Within r2SCAN+rVV10, MeCHO adsorbed on bare RuO2(110) (not dissociated, surface concentration 0.85E14 cm-2) (remark: the slab's magnetism is unchecked; the slab's magnetism is probably much exaggerated) is found to have a min. d(O–Ru), adsorbate O to surface Ru of 1.92 Å, a min. d(C–O), adsorbate C to surface O of 1.45 Å, a largest change in C–O bond distance upon adsorption of 0.196 Å, a largest C-C bond length change upon adsorption of 0.016 Å and a largest change in C–H bond distance upon adsorption of -0.013 Å.
Within ωB97M-V//ωB97X-D3(BJ), the gas-phase reaction ReOF$_{3}$⁻ → ReF$_{3}$ + O⁻ (remark: not checked against measurements) is found to have a dissociation energy (T = 0 K) of 7.54 eV.
the SnCl$_{2}$(NiPr$_{2}$)⁻ + Cl dissociation channel of electron attachment to an isolated SnCl$_{3}$(NiPr$_{2}$) molecule was studied in ωB97M-V//ωB97X-D3(BJ) (remark: not checked against measurements), where its thermodynamic energy threshold E$_{thr}$ at 0 K equals 0.24 eV.
Within HSE06 on r2SCAN geometries, a Zn atom (neighbours O at 1.91, 1.95, 1.98 and 2.02 Å; H at 1.76 Å; nearest metal Zn at 2.89 Å; 1.76 Å from the defect) at interstitial H (charge 0; as H on metal; nearest metals Zn at 1.8 Å, Zn at 2.4 Å, Ga at 2.4 Å, In at 2.5 Å and In at 2.9 Å) in amorphous InGaZnO$_{4}$ (remark: a learned potential made the glass; this form is never the stable one in HSE06) is found to have a s-channel spin population in the atom's projector augmented-wave sphere of -0.012 electrons, a p-orbital spin population in the atom's PAW sphere of -0.004 electrons and a d spin density integrated over the atom's PAW sphere of 0.070 electrons.
In-doped wurtzite AlN with In on 16.7% of cation sites ((0001) film, -1% biaxial strain, one Al$_{40}$In$_{8}$N$_{48}$ SQS) was studied in r2SCAN (remark: the same calculation in HSE06 missed its lab check), where its calculated band-gap energy (counting any defect levels) equals 3.5 eV.
Within r2SCAN+rVV10, SiH$_{3}$(OH) on hydroxylated α-cristobalite SiO$_{2}$(101) with 4.9 Q3 silanols per nm² (not dissociated, surface concentration 0.61E14 cm-2) is found to have a distortion energy of the surface on adsorption of 0.24 eV, an adsorbate deformation energy of 0.02 eV, an interaction term of the adsorption energy, with adsorbate and surface in their deformed geometries of -0.99 eV, a nonlocal dispersion contribution to the adsorption energy of -0.12 eV, an adsorption-induced change in zero-point energy of 0.06 eV and a highest harmonic ν̃ of the adsorbate of 3396 1/cm.
Within transition-state theory on HSE06-D3(BJ)//r2SCAN+rVV10, the reaction MoOF4 → MoOF4* (in which the surface's Si-H bond parts) on Si(100)-(2×1), with one H on each dimer atom (1.18 nm² cell, gas at 10 Pa) (remark: r2SCAN+rVV10 missed its lab check on sticking probabilities; a higher saddle may lie on the way; a spin crossing wasn't calculated; an electron probably moves on adsorption; its electronic state is in doubt; the path was followed in a higher electronic state; with estimated vibrations) is found to have a lg(k/s⁻¹) for the reaction starting from the adsorbed state, 250 °C of 0.8.
Within HSE06, Co on Ga's site in beta-Ga2O3 in C2/m (charge +1, spin 1/2, on the Ga site with 6 O at a mean 2.00 Å, about Cs symmetry, nucleus: Ga with 4 O at 1.82 to 1.90 Å, 3.3 Å from the atom with the most spin) (remark: the isotropic part lacks core polarization) is found to have an isotropic hyperfine parameter a(⁶⁹Ga) of 12.5 MHz and an anisotropic part (A∥ − a$_{iso}$)/2 of the ⁶⁹Ga hyperfine interaction of 1.77 MHz.
Within RPBE on r2SCAN geometries, one impact of a neutral 4 eV Xe atom on pristine platinum (111) surface (projectile launched 45° from the normal, aimed to miss one top-layer platinum atom by 0.92 Å and another by 1.05 Å, 0 K substrate, taken when the projectile feels the strongest force) (remark: not checked against measurements; one trajectory, not a mean) is found to have an E$_{pot}$ relative to the resting slab plus the isolated projectile of 2.71 eV.
vacancy-compensated Al-doped HfO$_{2}$ (monoclinic, P21/c) with 6.25% Al on cation sites and 1.56% vacancies on O sites (-3% biaxial strain relative to the polar phase's (001) plane, lowest-energy orientation for this phase, one Hf$_{30}$Al$_{2}$O$_{63}$ SQS cell) was studied in r2SCAN+rVV10, where its density ρ equals 10.184 g/cm^3 and its effective polar phonon wavenumber equals 362 1/cm.
Within optB88-vdW//rev-vdW-DF2, CO/Rh(111) (remark: the same calculation in rev-vdW-DF2 missed its lab check) is found to have a ΔE$_{ads}$ (negative for stable adsorption) of -2.00 eV and an energy of formation from CH$_{4}$(g), H$_{2}$O(g) and H$_{2}$(g) of 0.63 eV.
Within ωB97M-V//PBE0-D3(BJ), the gas-phase reaction BiH2(OEt) → BiH2(OH) + C2H4 (remark: not checked against measurements) is found to have a Δ‡H at 298 K (one step) of 253.9 kJ mol⁻¹, a ΔG‡ (298 K, 1 bar), one step of 252 kJ mol⁻¹, a ΔG‡ (500 K, 1 bar), one step of 250 kJ mol⁻¹ and a ΔG‡ (700 K, 1 bar), one step of 249 kJ mol⁻¹.
H_i near the interface of Al$_{0.5}$Ga$_{0.5}$N grown pseudomorphically on GaN(0001) (2.4 Å into the Al0.5Ga0.5N from interface 1, the Ga face, (0001), of GaN against Al0.5Ga0.5N, bonded to 1 N at charge +1, bonded to 2 Al + 1 Ga at charge -1, Fermi level at the VBM of GaN, against H2 molecules) was studied in HSE06 (remark: one site in one model; not checked against measurements), where its formation energy for a defect charge of 0 equals 2.98 eV and its formation energy for a defect charge of -1 equals 4.89 eV.
The [001] step on the (110) surface of cubic molybdenum in Im$\bar{3}$m (vicinal model: unreconstructed (320), single-height steps, terrace width = 11.1 Å) was studied in PBEsol (remark: the same calculation in r2SCAN+rVV10 missed its lab check), where its energy to form one repeat length of step edge equals 679 meV and its step line energy equals 217.1 meV/Å.
Na interstitial in a-Y$_{2}$Si$_{2}$O$_{7}$ (defect charge +1, E$_{F}$ at mid-gap, mean over cells (lowest-energy site in each)) was studied in DD-PBE0 on r2SCAN geometries (remark: not checked against measurements; a learned potential made the glass; the glass settled further in some cells), where its formation energy with μ_Na set to the energy of an isolated Na atom equals -3.27 eV.
CH$_{2}$C(C)CC(CH)CH/Ru(10$\bar{1}$5) was studied in optB88-vdW//rev-vdW-DF2 (remark: the same calculation in rev-vdW-DF2 missed its lab check), where its formation energy relative to CH$_{4}$(g) and H$_{2}$(g) equals 7.35 eV.